Within r2SCAN + SOC, Cr2HgBaO8 (space group R-3, no. 148) is found to have a VB spin splitting of 0.00 meV, a k-linear spin-splitting coefficient of the valence band of 0.00 eV Å, a spin splitting of the conduction band of 0.00 meV and a spin-splitting coefficient α for conduction electrons of 0.00 eV Å.

strontium orthoborate (space group R-3c, no. 167) was studied in r2SCAN + SOC, where its VB spin splitting equals 0.00 meV, its k-linear spin-splitting coefficient of the valence band equals 0.00 eV Å, its spin splitting of the conduction band equals 0.00 meV and its spin-splitting coefficient α for conduction electrons equals 0.00 eV Å.

C14H8CdN4O4 (space group P21/c, no. 14) was studied in r2SCAN + SOC, where its VB spin splitting equals 0.00 meV, its k-linear spin-splitting coefficient of the valence band equals 0.00 eV Å, its spin splitting of the conduction band equals 0.00 meV and its spin-splitting coefficient α for conduction electrons equals 0.00 eV Å.

C4H10N8O6 (space group P-1, no. 2) was studied in r2SCAN + SOC, where its VB spin splitting equals 0.00 meV, its k-linear spin-splitting coefficient of the valence band equals 0.00 eV Å, its spin splitting of the conduction band equals 0.00 meV and its spin-splitting coefficient α for conduction electrons equals 0.00 eV Å.

K2GeP2 (space group Ibam) was studied in r2SCAN + SOC, where its VB spin splitting equals 0.00 meV, its k-linear spin-splitting coefficient of the valence band equals 0.00 eV Å, its spin splitting of the conduction band equals 0.00 meV and its spin-splitting coefficient α for conduction electrons equals 0.00 eV Å.

Within r2SCAN + SOC, PbLi2K3F9 (space group P-3m1, no. 164) is found to have a VB spin splitting of 0.00 meV, a k-linear spin-splitting coefficient of the valence band of 0.00 eV Å, a spin splitting of the conduction band of 0.00 meV and a spin-splitting coefficient α for conduction electrons of 0.00 eV Å.

Within r2SCAN + SOC, RbSeS4 (space group P-1, no. 2) is found to have a VB spin splitting of 0.00 meV, a k-linear spin-splitting coefficient of the valence band of 0.00 eV Å, a spin splitting of the conduction band of 0.00 meV and a spin-splitting coefficient α for conduction electrons of 0.00 eV Å.

Within r2SCAN + SOC, Tl2PbI2Br2 (space group I4/mmm) is found to have a VB spin splitting of 0.00 meV, a k-linear spin-splitting coefficient of the valence band of 0.00 eV Å, a spin splitting of the conduction band of 0.00 meV and a spin-splitting coefficient α for conduction electrons of 0.00 eV Å.

Within r2SCAN + SOC, ordered Zn2Zr0.5Ti0.5O4 (space group C2/m, no. 12) is found to have a VB spin splitting of 0.00 meV, a k-linear spin-splitting coefficient of the valence band of 0.00 eV Å, a spin splitting of the conduction band of 0.00 meV and a spin-splitting coefficient α for conduction electrons of 0.00 eV Å.

Within r2SCAN + SOC, Rb3PO3S (space group R3c, no. 161) is found to have a VB spin splitting of 0.00 meV and a spin splitting of the conduction band of 0.00 meV.

Within r2SCAN + SOC, C26H37ClO6SSi (space group P1, no. 1) is found to have a VB spin splitting of 0.00 meV and a spin splitting of the conduction band of 0.00 meV.

Within r2SCAN + SOC, Ti3Rb2O7 (space group P21/m, no. 11) is found to have a VB spin splitting of 0.00 meV, a k-linear spin-splitting coefficient of the valence band of 0.00 eV Å, a spin splitting of the conduction band of 0.00 meV and a spin-splitting coefficient α for conduction electrons of 0.00 eV Å.

strontium selenite (space group Pnma, no. 62) was studied in r2SCAN + SOC, where its VB spin splitting equals 0.00 meV, its k-linear spin-splitting coefficient of the valence band equals 0.00 eV Å, its spin splitting of the conduction band equals 0.00 meV and its spin-splitting coefficient α for conduction electrons equals 0.00 eV Å.

Within r2SCAN + SOC, C30H28S2 (space group P-1, no. 2) is found to have a VB spin splitting of 0.00 meV, a k-linear spin-splitting coefficient of the valence band of 0.00 eV Å, a spin splitting of the conduction band of 0.00 meV and a spin-splitting coefficient α for conduction electrons of 0.00 eV Å.

InScNa2O4 (space group P2/m, no. 10) was studied in r2SCAN + SOC, where its VB spin splitting equals 0.00 meV, its k-linear spin-splitting coefficient of the valence band equals 0.00 eV Å, its spin splitting of the conduction band equals 0.00 meV and its spin-splitting coefficient α for conduction electrons equals 0.00 eV Å.

B6O (space group R-3m) was studied in r2SCAN + SOC, where its VB spin splitting equals 0.00 meV, its k-linear spin-splitting coefficient of the valence band equals 0.00 eV Å, its spin splitting of the conduction band equals 0.00 meV and its spin-splitting coefficient α for conduction electrons equals 0.00 eV Å.